DFT results

Sr4As2S (I-42d); DFT (r2SCAN); shear elastic modulus: 24 GPa; elastic modulus (E): 59 GPa
Li4NiSn4O12 (I212121); DFT (r2SCAN); volume per atom: 11.4 Å3/atom
MgAlSi2Te6 (P312); DFT (r2SCAN); shear elastic modulus: 8 GPa; elastic modulus (E): 20 GPa
ε-NbN (P63/mmc), (10-10) surface; DFT (r2SCAN); E_surf: 1.40 J m-2
NaLi2Sc4W3Mo2Co2 (P4/mmm); DFT (PBEsol); volume per atom: 18.3 Å3/atom
LiF (Pnma); hybrid DFT (HSE06); calculated Eg^dir: 9.74 eV [experiment: LiF (NaCl structure, Fm-3m): band gap 13.6 eV]
Ba2Cu (P63/mmc); r2SCAN+rVV10; volume per atom: 45.1 Å3/atom
LuMo(PO4)3 (P21/c); DFT (r2SCAN); magnetic moment: 0.00 μ_B/atom
K3Fe2Co10As36 (P-1); DFT (r2SCAN); ΔEf: -0.30 eV per atom
Fe5NiAl4 (R3m), (11-20) surface; DFT (r2SCAN); E_surf: 1.91 J m-2
SrPr2Lu2O7 (P21); DFT (r2SCAN); ρ_calc: 7.49 g/cm^3; formation energy ΔEcp relative to the most competing phases: 31 meV atom⁻¹
FeNi3 (Cmmm); DFT (r2SCAN); bulk modulus: 208 GPa